{"formula": "Si2N2O", "sg": "Cmc21", "case": "+2% uniaxial strain along [001], other dimensions held", "xc": "DFT (PBEsol)", "reciprocal of the direction-averaged inverse hole effective mass [m0]": 2.185, "strain energy [meV per atom]": 4.417, "uniaxial normal stress (compression negative) [GPa]": 6.170}
{"formula": "ordered Cd0.5Zn0.5S0.5Se0.5", "sg": "P3m1", "case": "-0.75% biaxial strain in the (0001) plane", "xc": "TASK", "reciprocal of the direction-averaged inverse hole effective mass [m0]": 0.488}
{"formula": "sodium scandium tetrafluoride", "sg": "P-6", "case": "+2% biaxial strain in the (11-20) plane, other dimensions held", "xc": "DFT-LDA", "remark": "doubtful", "reciprocal of the direction-averaged inverse hole effective mass [m0]": 6.096}
{"formula": "GeSi2O6", "sg": "C222", "case": "+1% uniaxial strain along [100], other dimensions held", "xc": "DFT (PBE)", "remark": "doubtful", "reciprocal of the direction-averaged inverse hole effective mass [m0]": 2.818}
{"formula": "SrCeO3", "sg": "P3m1", "xc": "SCAN", "reciprocal of the direction-averaged inverse hole effective mass [m0]": 3.154}
{"formula": "aluminum niobate", "sg": "P2_1", "xc": "DFT (PBE)", "remark": "doubtful", "reciprocal of the direction-averaged inverse hole effective mass [m0]": 2.731}
{"formula": "Ge4N4OS", "sg": "Cm", "case": "-2% uniaxial strain along [010]", "xc": "PBE+D3", "reciprocal of the direction-averaged inverse hole effective mass [m0]": 2.397}
{"formula": "InLiPI", "sg": "R3m", "case": "at 0.5 GPa", "xc": "DFT (PBEsol)", "remark": "doubtful", "reciprocal of the direction-averaged inverse hole effective mass [m0]": 0.372}
{"formula": "ordered Cd2P3I0.5Cl0.5", "sg": "C2", "case": "+1.6% biaxial strain in the (010) plane, other dimensions held", "xc": "GLLB-SC", "reciprocal of the direction-averaged inverse hole effective mass [m0]": 0.582}
{"formula": "sodium antimonate", "sg": "P4/mbm", "xc": "vdW-DF2", "remark": "doubtful", "reciprocal of the direction-averaged inverse hole effective mass [m0]": 1.354}
{"formula": "LiLaMo2O8", "sg": "I-4", "xc": "DFT (PBE)", "remark": "doubtful", "reciprocal of the direction-averaged inverse hole effective mass [m0]": 2.207}
{"formula": "ordered MoS1.5Se0.5", "sg": "P-3m1", "case": "+1% biaxial strain in the (0001) plane", "xc": "GLLB-SC", "reciprocal of the direction-averaged inverse hole effective mass [m0]": 0.806}
{"formula": "cesium strontium bromide", "sg": "Pnma", "case": "+3% biaxial strain in the (001) plane", "xc": "r2SCAN+D3(BJ)", "remark": "doubtful", "reciprocal of the direction-averaged inverse hole effective mass [m0]": 3.323}
{"formula": "MgSn2ZnO4", "sg": "Imm2", "case": "at 3 GPa", "xc": "rev-vdW-DF2", "remark": "doubtful", "reciprocal of the direction-averaged inverse hole effective mass [m0]": 0.391}
{"formula": "Cd2MgSSe2", "sg": "Imm2", "xc": "DFT (PBE)", "remark": "doubtful", "reciprocal of the direction-averaged inverse hole effective mass [m0]": 0.326}
{"formula": "Sc2BeP2S", "sg": "P-6m2", "xc": "r2SCAN meta-GGA", "reciprocal of the direction-averaged inverse hole effective mass [m0]": 0.426}